DFT results

Sn₂GePb₅ [#6], +4.5% biaxial strain in the (001) plane; PBEsol; calculated band gap E_g 0.00 eV
MgFeGa [#107]; SevenNet-0 (machine-learned potential) (remark: not the ground state); lowest zone-centre optic mode frequency (negative when imaginary) 147.2 cm⁻¹
InGaAl₂P₂Sb₂ [#3], -1.2% biaxial strain in the (001) plane; r2SCAN; average volume per atom 25.5 A^3/atom
CoCu [#194]; PBEsol; a-axis lattice constant 2.459 Å; lattice constant c 8.316 Å; crystallographic density D_x 9.342 g/cm^3; avg. NN distance r_NN 2.459 Å; avg. distance from Co to its 12 NNs 2.488 Å
cubic SnTe, -2.25% uniaxial strain along [001]; r2SCAN; E(ε) − E(0) 7.692 meV atom⁻¹; uniaxial stress (tension positive) -3.348 GPa
Al₂BiSbTe₄ [#10]; PBEsol; Debye temperature from elastic constants 180.0 K
Y₂ZnAl₆ [#12]; PBEsol (remark: doubtful: it relaxed to a cell whose proportions differ from the given one's by over 8%); lowest zone-centre optic mode frequency (negative when imaginary) 89.43 cm⁻¹; phonon contribution to the basal-plane electrical resistivity at 300 K 18.14 μΩ-cm; phonon-limited electrical resistivity ρ_c at 300 K 23.63 μΩ-cm; total EPC strength λ 0.234; electron mean free path at 300 K 13.13 nm
CaCu₂In [#123]; PET-OMAD-S (machine-learned potential); G_Hill 23.83 GPa; VRH Young's modulus 63.14 GPa; elastic stiffness constant C11 101.6 GPa; elastic stiffness constant C12 36.97 GPa; elastic stiffness constant C13 49.15 GPa; elastic stiffness constant C33 70.77 GPa